Simulation summary

r2SCAN+rVV10 gives lone Li atom on a free-standing 1H-MoS₂ sheet, one layer thick, with Re substituting for one Mo (TS for passing through the sheet) a shortest Li-S distance of 2.31 Å and a deformation energy of the sheet of 1.93 eV.
HSE06 on r2SCAN geometries predicts that an H atom (neighbours In at 1.84 Å (which has 5 O), Ga at 2.15 Å (4 O); nearest O at 2.59 and 2.72 Å) at interstitial H (charge -1; as H on metal; nearest metals In at 1.8 Å, Ga at 2.1 Å, Ga at 3.1 Å, Ga at 3.4 Å and Ga at 3.7 Å) in amorphous In-Ga oxide (In:Ga = 1:2) (remark: such values missed their lab check, which had only other elements; a learned potential made the glass; usually not the lowest form at this charge) has a quadrupole coupling C_Q of ²H of 0.057 MHz and a field-gradient asymmetry η of 0.07.
PBEsol ΔSCF on HSE06 geometries gives a Zn atom (bonded to 4 O at 1.91 to 2.09 Å; 2.5 Å into the amorphous InGaZn4O7 from the interface) in a stack of a-HfO₂/a-InGaZn₄O₇ stack (remark: atoms' shifts narrowly missed their lab check; one small model of the interface) a core-level Zn 2p binding-energy shift (relative to the mean line inside the amorphous InGaZn4O7) of -0.36 eV, an initial-state part of the Zn 2p shift (relative to the mean line inside the amorphous InGaZn4O7) of -0.36 eV and a final-state (screening) part of the Zn 2p shift (relative to the mean line inside the amorphous InGaZn4O7) of 0.00 eV.
r²SCAN gives interstitial Ag in ZnInGaO4 (space group R3m) a distance from the Ag atom to its nearest neighbour, O (charge +3) of 2.18 Å, a distance from the Ag atom to its nearest neighbour, O (charge +2) of 2.16 Å and a distance from the Ag atom to its nearest neighbour, O (charge +1) of 2.24 Å.
PBE0-D3(BJ) gives the gas-phase reaction Zr(CF3)(NMe2)3 → Zr(CF3)(NMe2)2 + NMe2 a Zr-N distance to the leaving ligand in the reactant of 2.021 Å, a total Wiberg-Mayer bond order to the leaving ligand of 1.05, a relaxed force constant of the bond that breaks of 306 N/m, a Bader charge on the leaving ligand in the reactant of -0.54 e and an electronic dissociation energy to unrelaxed fragments of 414 kJ/mol.
rev-vdW-DF2 predicts that the reaction C2H6* → C2H5* + H* on Mo(110) (remark: not checked against measurements) has a reaction energy (each species adsorbed separately) of -0.76 eV.
HSE06 predicts that Fe on S's site in free-standing monolayer 2H-WS2 has a most stable charge with Fermi level in mid gap of 0.00 e, a highest stable charge of 1 e and a lowest stable charge of -1 e.
LAK + Landauer transport gives the Σ83 (735)[11-2] symmetric tilt grain boundary in rock-salt TaC (remark: the same calculation in r2SCAN missed its lab check on pure metals' clean boundaries) a specific resistance of 1.42 fΩ m², a mean electron reflection probability of 61.4 % and a Landauer conductance per area of 0.4331 ×10¹⁵ S/m².
optB88-vdW//rev-vdW-DF2 predicts that formation of cyclo[C(CH₃)(NCH₃)N(CH₃)Si]* and H* from cyclo[C(CH₃)(NCH₃)N(CH₃)SiH]* on the Ir(111) facet (remark: the same calculation in rev-vdW-DF2 missed its lab check; a bond is so stretched that an adsorbate may be little more than its pieces) has an activation barrier from the adsorbed reactant of 0.51 eV.
harmonic transition-state theory on r2SCAN+rVV10//rev-vdW-DF2 gives the reaction NiI* → Ni* + I* on Al/Ni-terminated NiAl(110) (remark: the same calculation in rev-vdW-DF2 missed its lab check on barriers) a log10 of the forward rate constant in s⁻¹ (200 °C) of 7.4, a log10 of the forward rate constant in s⁻¹ (300 °C) of 8.3, a log10 of the forward rate constant in s⁻¹ (400 °C) of 8.9 and a log10 of the backward rate constant in s⁻¹ (300 °C, per site at unit coverages) of 9.6.
r2SCAN+rVV10 predicts that a 2-atom Pt cluster on monolayer WSe2 (lowest heaped or upright form) has a shortest Pt-Pt distance within the cluster of 2.35 Å, a shortest distance to a surface Se atom of 2.47 Å, a net Bader charge on the cluster of -0.24 e, a net Hirshfeld spin moment on the cluster of 1.7 μB and an adhesion energy against the free cluster frozen in this shape (positive if bound) of 1.96 eV.
r2SCAN+rVV10 gives an unsupported 6-cation-layer ZrO₂ (010) slab cleaved from the centrosymmetric orthorhombic Pbcn phase (indices in the a, b, c = 5.0, 5.6, 5.2 Å setting, adsorbate-free) (remark: not checked against measurements; the Pbcn crystal isn't quite a minimum; the film left that phase as it relaxed, and what it became depends on the search) a spacing between cation layers 1 and 2 (counted from the surface, mean of both faces) of 2.643 Å, a spacing between cation layers 2 and 3 (counted from the surface, mean of both faces) of 2.625 Å and a spacing between cation layers 3 and 4 (counted from the surface, mean of both faces) of 2.617 Å.
HSE06 on r2SCAN+rVV10 geometries predicts that Ti-doped antipolar orthorhombic Pbca HfO₂ with 6.25% of the cation sites occupied by Ti (stress-free, Hf₃₀Ti₂O₆₄ SQS supercell, one configuration) (remark: not checked against measurements) has an energy relative to the polar Pca21 phase of -9.7 meV per formula unit.
harmonic transition-state theory on r2SCAN+rVV10//rev-vdW-DF2 predicts that the reaction Pt(CH2)(CH3)(cod)* → Pt(CH3)(cod)* + CH2* on Si-terminated PtSi(011) (axes b < a < c) (cod: 1,5-cyclooctadiene) (remark: the same calculation in rev-vdW-DF2 missed its lab check on barriers) has a log10 of the forward rate constant in s⁻¹ (200 °C) of 1.6, a log10 of the forward rate constant in s⁻¹ (300 °C) of 3.6, a log10 of the forward rate constant in s⁻¹ (400 °C) of 5.1 and a log10 of the backward rate constant in s⁻¹ (300 °C, per site at unit coverages) of 6.2.
rev-vdW-DF2 gives Al(C₂H₅)I₂* → AlI₂* + C₂H₅* on Al-terminated Al₃Ti(110) (remark: this method missed its lab check) an activation barrier from the adsorbed reactant of 0.32 eV and an energy of the transition state relative to the gas-phase reactant of -1.75 eV.
r²SCAN gives an O atom (bonded to 3 In and 1 Zn; to 2 In and 1 Zn without the defect; 3.38 Å from the defect) at interstitial H (charge +1; as a hydroxyl; nearest metals In at 2.6 Å, Zn at 2.6 Å, In at 2.7 Å, In at 3.1 Å and In at 3.2 Å) in amorphous In-Zn oxide (In:Zn = 2:1) (remark: not checked against measurements; a learned potential made the glass; includes a lasting rearrangement of the glass; without the cell's charged background, about 0.2 eV higher per unit of positive charge; with the core hole its sign may differ) an initial-state O 1s binding-energy shift (relative to its element's mean in the defect-free film) of 0.14 eV and an initial-state O 1s binding-energy shift (relative to the same atom without the defect) of 0.30 eV.